DFT results

Rb₃ReO₄ (space group No. 44)
functional: DFT-PBEsol
unit-cell edge length a: 6.391 Å
cell length b: 9.108 Å
lattice parameter c: 5.980 Å
density ρ: 4.833 g/cc
average nearest-neighbor distance ⟨d_NN⟩: 2.155 Å

Mg₃Al₂SiO₈ (space group No. 8)
functional: DFT-PBEsol
orientationally averaged effective hole mass (harmonic average): 3.694 m_0

SnReS2Se2 (space group C2/m)
functional: DFT-HSE06
net magnetization: 0.46 μB per atom

Hf3ZrCN2 (space group R3m), +4.5% uniaxial strain along [11-20]
functional: DFT-PBEsol
calculated energy gap: 0.00 eV